* a Ga dangling bond (backed by three N) with added H near the interface of SiO2 on the polar faces of GaN, 0.7 Å into the GaN from interface 1, the Ga face, (0001), of GaN against SiO2: HSE06 hybrid DFT (remark: one site in one model; the passivant doesn't stay bonded at the defect; the defect moves or rebonds away from this site; its depth differs with its charge) net spin moment (charge state +2) 0.00 μB
* N-decorated O vacancy near the interface of amorphous SiO2 on amorphous InGaZnO4 (interface model 2), 0.5 Å into the amorphous SiO2 from interface 2: HSE06 hybrid DFT (remark: one site in one model) net spin moment (charge state +3) 2 μB, length of the N atom's shortest bond, to O (charge state +3) 1.219 Å, intrinsic atomic orbital (IAO) charge of the N atom (charge state +3) -0.15 e, largest Hirshfeld spin of one atom, on N (charge state +3) 1.03 μB
* cobalt ad-atom on a single freestanding sheet of 2H-phase WS2: HSE06 hybrid DFT (remark: such sites, shapes and spins missed their lab check) net spin moment (charge +1) 2 μB, distance from the Co atom to its nearest neighbour, S (charge +1) 2.28 Å, height of the Co atom above the sheet's outer atomic plane (charge +1) 1.29 Å, Bader charge of the Co atom (charge +1) 0.69 e, distance from the Co atom to its nearest neighbour, S (charge 0) 2.31 Å, height of the Co atom above the sheet's outer atomic plane (charge 0) 1.40 Å
* O vacancy near the interface of orthorhombic Hf0.5Zr0.5O2(100) on amorphous SiO2, 5.9 Å into the orthorhombic Hf0.5Zr0.5O2 from interface 1, at a site bonded to 1 Hf + 2 Zr: HSE06 hybrid DFT (remark: one site in one model) net spin moment (charge state +1) 1 μB, shortest distance across the vacancy, Hf-Zr (charge state +1) 3.62 Å, largest Hirshfeld spin of one atom, on Zr (charge state +1) 0.28 μB